Calculated properties

We ran r2SCAN+rVV10 on a surface Zn atom (bonded to H and 3 O; 3.4 Å below the adsorbate-free surface's top heavy atom) beside intact adsorbed SiHCl3 on a-InGaZnO$_4$ functionalized with OH at 6.9 groups/nm² (θ = 0.86 nm⁻²) (remark: one small patch, and a learned potential made the glass; the surface is metastable, as it has a lower form; at best metastable, as a reacted form is lower; a bond of the surface opens) and found that its internuclear distance of the zinc-hydrogen bond is 1.72 Å, its smallest bond length d(Zn–O) is 1.88 Å and its d$_{max}$(Zn–O) is 2.06 Å. We ran ωB97M-V//r2SCAN+rVV10 with a CCSD(T) cluster correction on the reaction H* + H* → H2(g) (recombinative desorption; both atoms leave one Ge atom) with both atoms from the first of two neighbouring top atoms that aren't dimerised (GeH-H and GeH-H) on hydrogen-passivated germanium (001) 2×1 surface at −3.0% strain parallel to the surface (A = 2.41 nm² per surface cell) (remark: not checked against measurements; includes a rearrangement after desorption) and found that its product desorption energy is -0.17 eV.